Simulation summary

Ca₂CuB (R3m) | rev-vdW-DF2 | density of states within about 0.2 eV of the Fermi energy 0.710 states/eV per atom
SrMgAg₂In₂ (P-3m1), shear strain of +4.5% between the [1-100] and [0001] directions | HISS+SOC | density of states within about 0.2 eV of the Fermi energy 0.354 states/eV per atom | strain-induced change in total energy 2.647 meV atom⁻¹ | σ_shear 0.744 GPa